DFT results

AgSbS (Pnma), O substituting for S, 1 in 8 / HSE / substitution energy -0.23 eV
orthorhombic SrCuO2, Zr_Cu defect, 1 in every 8 substituted / GGA-PBEsol / substitution energy -4.73 eV
SrNbIr2Al (I-4m2, tetragonal), W_Nb defect, 1 in every 5 substituted / PET-OMAD-S (machine-learned potential) / substitution energy 1.01 eV
Ga2Se5 (I4/m, tetragonal), Zn_Ga defect, 1 in every 8 substituted / MACE-MPA-0 (machine-learned potential) / substitution energy 0.29 eV
Hf3Ge2 (P4/mbm, tetragonal), La_Hf defect (4-fold site), 1 in every 18 substituted / mBEEF (remark: doubtful: it includes the strain energy of another functional's geometry) / substitution energy 1.95 eV
VRuRhZn (F-43m, cubic), Ti_V defect, 1 in every 8 substituted / r2SCAN+D3(BJ)-ATM / substitution energy -1.10 eV
In4Ga3As7 (Cm, monoclinic), Al_In defect (site 3 of 4), 1 in every 12 substituted / r²SCAN / substitution energy -0.51 eV
layered lithium niobite, Ru_Li defect, 1 in every 8 substituted / r2SCAN+D3(BJ) / substitution energy 7.52 eV
La6BiO12 (R-3), N substituting for O (next to 1 Bi), 1 in 24 / SevenNet-l3i5 (machine-learned potential) / substitution energy 4.77 eV
WMoCrC3 (P-6, hexagonal), Ni_Cr defect, 1 in every 6 substituted / r2SCAN+rVV10 / substitution energy 2.64 eV
TiCuAl6 (P4/mmm), Mg substituting for Ti, 1 in 4 / GGA-PBEsol / substitution energy 1.36 eV
TaMoSi (P-62m, hexagonal), Sb_Si defect (6-fold site), 1 in every 9 substituted / mBEEF (remark: doubtful: it includes the strain energy of another functional's geometry) / substitution energy 2.76 eV
stannite Cu2ZnGeSe4 (I-42m), W substituting for Cu, 1 in 8 / GGA-PBEsol / substitution energy 3.07 eV
double perovskite strontium aluminum niobate, Ir_Nb defect, 1 in every 4 substituted / HSE (remark: doubtful: it includes the strain energy of another functional's geometry) / substitution energy 8.85 eV
Sr2MnPt3Si4 (C222, orthorhombic), Pd_Pt defect (4-fold site), 1 in every 9 substituted / optB86b-vdW (remark: doubtful: it includes the strain energy of another functional's geometry) / substitution energy 0.50 eV
KTe3O6F (R-3, rhombohedral), Ba_K defect, 1 in every 4 substituted / SOGGA / substitution energy -1.02 eV